initially bare cubic TaN(100), then modified (N replaced by O: 5.2 per nm²), recoil ejection of N from the surface, kick along the outward normal to the N atom, which has 4 N-Ta bonds to the surface and lies 2.38 Å below the highest atom, 0.77 nm² cell at 0 K by r2SCAN molecular dynamics (remark: not checked against measurements; r2SCAN probably overstates the slab's magnetism) → estimated residual outward kinetic energy of N after escape, for a recoil energy of 11.41 eV 0.67 eV, estimated residual outward kinetic energy of N after escape, for a recoil energy of 12.43 eV 1.71 eV